DFT results

NaBa4Sb3O12 (Im-3m) by revPBE → high-frequency dielectric constant 4.41
Dy-211 (BaDy2CuO5) by revPBE+D3 → high-frequency dielectric constant 6.41
rhombohedral NdAlO3 by DFT-r2SCAN → high-frequency dielectric constant 4.23
calcium tantalum oxide CaTa4O11 (P6322) by r2SCAN0 → high-frequency dielectric constant 4.16
orthorhombic PrScO3, on the r2SCAN structure by r2SCAN with independent particles and HSE06's gap → high-frequency dielectric constant 4.17
Li2GeO3 (Cmc21), on the r2SCAN+rVV10 structure by DFT-r2SCAN → high-frequency dielectric constant 2.87
Bi12GeO20 (I23) by r2SCANh → high-frequency dielectric constant 5.36
β-Bi2Mo2O9 by DFT-r2SCAN → high-frequency dielectric constant 4.95